Compound; Symmetry; Case; Method; Remark; Result
indium monoantimonide (InSb); Pmmn; -1% uniaxial strain along [010]; DFT (PBE); doubtful; strain energy per atom 1.022 meV per atom
VNbO₅; Cm; -1.2% biaxial strain in the (001) plane; DFT (PBEsol); -; "strain energy per atom 4.204 meV per atom; half-trace of the in-plane stress tensor (compression negative) -4.071 GPa"
hexagonal graphite (carbon); -; -1% biaxial strain in the (0001) plane; r2SCAN+rVV10; -; "strain energy per atom 7.420 meV per atom; half-trace of the in-plane stress tensor (compression negative) -13.58 GPa"
Zn₂GeSiN₄; P2₁; +3% biaxial strain in the (001) plane; MACE-MPA-0 (machine-learned potential); -; "strain energy per atom 21.40 meV per atom; half-trace of the in-plane stress tensor (compression negative) 9.966 GPa"
ZnMnSeS; P3m1; +1.6% biaxial strain in the (0001) plane, other dimensions held; MACE-MPA-0 (machine-learned potential); -; "strain energy per atom 3.775 meV per atom; half-trace of the in-plane stress tensor (compression negative) 1.589 GPa"
HfZrO4; P-4m2; +0.8% uniaxial strain along [001]; SevenNet-0 (machine-learned potential); -; "strain energy per atom 0.473 meV per atom; σ_uniaxial (tensile > 0) 1.632 GPa"
tin(II) selenide (SnSe); -; ultrathin sheet, +2% biaxial strain in its plane; DFT (PBEsol); -; "strain energy per atom 6.835 meV per atom; mean in-plane 2D stress (positive = tensile) 1.132 N/m"
SnSi₂CGe₂; P3m1; -2% uniaxial strain along [0001]; PET-OMat-S (machine-learned potential); -; "strain energy per atom 2.938 meV per atom; σ_uniaxial (tensile > 0) -2.476 GPa"
Cu₅Mg₃; C222; +2% uniaxial strain along [001]; PET-MAD-S 1.6 (machine-learned potential); -; "strain energy per atom 1.573 meV per atom; σ_uniaxial (tensile > 0) 1.709 GPa"
CaGa4O7; C2/c; +2% biaxial strain in the (001) plane; PET-OMAD-S+D3(BJ) (machine-learned potential); -; "strain energy per atom 5.439 meV per atom; half-trace of the in-plane stress tensor (compression negative) 3.164 GPa"
Ni₃Co₃Fe₂; P-4m2; +1.5% biaxial strain in the (001) plane; MACE-MPA-0 (machine-learned potential); -; "strain energy per atom 2.791 meV per atom; half-trace of the in-plane stress tensor (compression negative) 2.593 GPa"
In3GaAlSb5; Cm; +1.5% uniaxial strain along [100], other dimensions held; DFT (PBE); -; "strain energy per atom 1.756 meV per atom; σ_uniaxial (tensile > 0) 1.134 GPa"
fcc nickel; -; -0.75% uniaxial strain along [110]; PET-OMat-S (machine-learned potential); -; "strain energy per atom 0.503 meV per atom; σ_uniaxial (tensile > 0) -2.028 GPa"
CoCuSn2; P-3m1; -1.6% biaxial strain in the (11-20) plane; PET-OMat-S (machine-learned potential); -; "strain energy per atom 3.864 meV per atom; half-trace of the in-plane stress tensor (compression negative) -2.197 GPa"
Al₃NiCo; R3m; -3% biaxial strain in the (0001) plane; PET-OMat-S (machine-learned potential); -; "strain energy per atom 14.33 meV per atom; half-trace of the in-plane stress tensor (compression negative) -5.617 GPa"
corundum-type In2O3; R-3c; +2% biaxial strain in the (0001) plane; DFT (PBE); -; "strain energy per atom 9.031 meV per atom; half-trace of the in-plane stress tensor (compression negative) 5.571 GPa"
In₂PAs; P-4m2; +2.25% biaxial strain in the (001) plane; PET-OMat-S (machine-learned potential); -; "strain energy per atom 6.416 meV per atom; half-trace of the in-plane stress tensor (compression negative) 1.599 GPa"
TiZrHf₂N₄; Cm; +3% biaxial strain in the (010) plane; DFT (PBEsol); doubtful; strain energy per atom 31.50 meV per atom
Ge₂SbAlS₅; -; ultrathin sheet, -1.6% biaxial strain in its plane; DFT (PBE); -; "strain energy per atom 4.529 meV per atom; mean in-plane 2D stress (positive = tensile) -3.428 N/m"
Mo₄WAs₃P₂; Cm; -2% biaxial strain in the (010) plane; SevenNet-0 (machine-learned potential); -; "strain energy per atom 6.098 meV per atom; half-trace of the in-plane stress tensor (compression negative) -2.908 GPa"
ferroelectric orthorhombic hafnium dioxide; -; +1.6% biaxial strain in the (010) plane; PET-OMat-S (machine-learned potential); -; "strain energy per atom 6.404 meV per atom; half-trace of the in-plane stress tensor (compression negative) 5.330 GPa"
B₄As₃Sb; Cm; -3% biaxial strain in the (001) plane, other dimensions held; DFT (LDA); -; "strain energy per atom 30.19 meV per atom; half-trace of the in-plane stress tensor (compression negative) -11.87 GPa"
cubic perovskite strontium tin oxide; -; -1% uniaxial strain along [001]; rigid-ion Morse (force field); -; "strain energy per atom 1.072 meV per atom; σ_uniaxial (tensile > 0) -2.588 GPa"
magnesium metasilicate (MgSiO₃); R32; +1.2% uniaxial strain along [1-100]; rigid-ion Morse (force field); -; "strain energy per atom 0.927 meV per atom; σ_uniaxial (tensile > 0) 2.683 GPa"